Computed values

Within r²SCAN, the (001) surface of Ag3Sn (space group Pmmn) (D0a structure, axes b < c < a, 15.6 Å slab, relaxed in the 1×1 cell, cut between atomic planes 1.75 Å apart, with Ag and Sn outermost on both sides, for the Ag atom 0.22 Å below the outermost atom) is found to have an outward displacement from the ideal bulk position of -0.12 angstrom, a displacement parallel to the surface from the ideal bulk site of 0.00 angstrom, a partial charge from Bader analysis of -0.01 e and a d_min(Ag-Ag) of 2.852 angstrom.
The open [1-100] step on the (0001) surface of Ti (space group P6_3/mmc, #194) (unreconstructed, one layer high, from the vicinal (1 1 -2 11) surface with terraces 8.0 Å wide, mean of two alternating steps, mean over the Ti atoms with 9 neighbours within 3.41 Å) was studied in PBEsol, where its displacement u⊥ from the bulk lattice site (normal to the vicinal plane, positive outwards) equals -0.01 angstrom, its mean bond-length relaxation (d − d_bulk)/d_bulk equals -0.1 % and its centroid of the occupied d-projected DOS with respect to EF equals -1.09 eV.